First-principles data

monoclinic Ca₆As₂PI₃ (C2/m) / PBEsol / mean distance from P to its 6 nearest neighbours: 2.831 Å / mean distance from As to its 6 nearest neighbours: 2.884 Å
monoclinic niobium diphosphide (C2/m) / PBEsol / mean distance from P to its 6 nearest neighbours: 2.599 Å